Simulation summary

Crystal  System  Theory  Remark  Result
unsupported 6-cation-layer (100) slab cleaved from ferroelectric o-HfO2 (Pca21)  c as the polar axis, uptake of 1 HCl per surface in a 25 Å² cell  r²SCAN on r²SCAN+rVV10 geometries  not checked against measurements; sensitive to the arrangement of H  magnitude of the difference between its faces' vacuum levels 0.00 eV
freestanding (100)-oriented antipolar Pbca ZrO2 thin film with a thickness of 6 cation layers  indexed with a = 10.1 Å, b = 5.3 Å, c = 5.1 Å, coverage of 4 H2O per 27 Å² on each surface  HSE06 on r²SCAN+rVV10 geometries  not checked against measurements; some molecules are loosely bound and turn easily; sensitive to the arrangement of H  magnitude of the difference between its faces' vacuum levels 0.01 eV; change in ionisation energy from the bare film (from the bulk band edge, mean of both faces) 0.25 eV
vacuum-separated Hf0.5Zr0.5O2 (011) slab containing 8 cation layers and constructed from the monoclinic structure (space group P21/c)  ordering: alternating Hf/Zr planes, surface substitution: O → NH, 1 per face per cell, cell area: 38 Å²  r²SCAN+rVV10  not checked against measurements; sensitive to the arrangement of H  magnitude of the difference between its faces' vacuum levels 0.04 eV; change in ionisation energy from the bare film (from the bulk band edge, mean of both faces) 0.05 eV